Computed values

We ran r2SCAN+U on pseudolyonsite (V2Cu3O8) and found that its formation energy is -1.64 eV/atom.
When NbLi3O4 (P-1) is calculated with r2SCAN, the formation energy is -2.56 eV/atom.
We ran r2SCAN on AlGa6Mn6Si5 (P4mm) and found that its formation energy is -0.11 eV/atom.
When GeMoO5 (P4/n) is calculated with r2SCAN, the net magnetic moment is 0.00 μB/atom.
We ran r2SCAN on GaSi5 (Pm-3n) and found that its net magnetic moment is 0.00 μB/atom.
When Ba3Mg4Cd2Bi6 (C2/m) is calculated with r2SCAN, the density is 6.39 g/cm³, the energy above competing phases is 2 meV/atom and the cohesive energy is 2.64 eV/atom.
When PdMn3 (P63/mmc) is calculated with r2SCAN, the largest atomic moment is 4.08 μB, the magnetisation is 0.69 T, the size of the spin polarisation at Fermi level is 32 % and the lead of parallel spins over the best other order is -184 meV per magnetic atom.
We ran r2SCAN on NaCl-type ThN and found that its density is 11.83 g/cm³, its energy above competing phases is -94 meV/atom, its cohesive energy is 7.09 eV/atom and its states at Fermi level is 0.51 per eV per atom. In the lab, it shows a density of 11.9 g/cm³ and a cohesive energy of 1426 kJ/mol, or 7.39 eV per atom (heats of formation).
We ran r2SCAN on CoFeTiSi (Fm-3m) and found that its volume is 11.6 Å³/atom.
We ran r2SCAN on Sn5Nb3La2 (Fmmm) (non-spin-polarized) and found that its density is 7.57 g/cm³, its cohesive energy is 4.83 eV/atom and its states at Fermi level is 0.535 per eV per atom.
We ran r2SCAN on PdNiP (P-62m) (remark: the crystal is unstable) and found that its energy given off on taking up solid S is 1.10 eV per S atom.
We ran HSE06 on ZrHfMg2O6 (R3) and found that its calculated least direct gap is 6.46 eV.
We ran r2SCAN+rVV10 on PdIn2SiSe6 (P-1) and found that its density is 5.54 g/cm³, its energy above competing phases is 55 meV/atom and its cohesive energy is 3.59 eV/atom.
When NbScMg2O6 (R3) is calculated with G0W0 with the Bethe-Salpeter equation (from r2SCAN), the calculated optical gap by G0W0 and the Bethe-Salpeter equation is 4.98 eV, the energy of the lowest direct exciton by G0W0 and the Bethe-Salpeter equation is 5.03 eV and the calculated binding energy of the exciton that the optical gap counts is 1.35 eV.
We ran r2SCAN+U on calcite-type FeBO3 and found that its density is 4.23 g/cm³ and its energy above competing phases is -20 meV/atom. Experimentally, FeBO3 (R-3c) has a density of 4.28 g/cm³ (trigonal, 298 K, X-ray density).
When FeCaN2 (I-42d) is calculated with r2SCAN, the largest atomic moment is 2.41 μB, the magnetisation is 0.00 T and the lead of parallel spins over the best other order is -397 meV per magnetic atom.